Simulation summary

compound; case; method; remark; vertical ionization energy from occupied level 25 (counted from the HOMO, degenerate levels as one) [eV]; vertical ionization energy from occupied level 26 (counted from the HOMO, degenerate levels as one) [eV]; vertical ionization energy from occupied level 27 (counted from the HOMO, degenerate levels as one) [eV]; vertical ionization energy from occupied level 28 (counted from the HOMO, degenerate levels as one) [eV]; vertical ionization energy from occupied level 29 (counted from the HOMO, degenerate levels as one) [eV]; vertical ionization energy from occupied level 30 (counted from the HOMO, degenerate levels as one) [eV]
gaseous Rh(hfac)(C2H4); name: (ethylene)(hexafluoroacetylacetonato)rhodium; G0W0@ωB97X-D3(BJ)//ωB97X-D3(BJ); not checked against measurements; 20.2; 20.5; 21.1; 22.1; 23.8; 24.6